Simulation summary

* amorphous TiO2 surface bearing 4.1 OH groups per nm², tetrakis(dimethylamido)titanium adsorbed on a full inhibitor layer of acetic acid (bound by AcOH + OH* → C2H3O2* + H2O; 4.1 per nm²), less one molecule per cell,, 1.46 nm² of surface per supercell: r²SCAN+rVV10 (remark: not checked against measurements; one patch of a glass that a learned potential made) molecular adsorption energy (negative if bound) -0.82 eV
* bare Cu(111), H2O adsorbed on a full inhibitor layer of HCOOH (bound by HCOOH → CHO2* + ½ H2; 6.7 per nm²), 1.48 nm² cell: RPBE//r²SCAN+rVV10 (remark: r2SCAN+rVV10 missed its lab check on layers' densities and losses; includes a rearrangement of the surface) molecular adsorption energy (negative if bound) 0.22 eV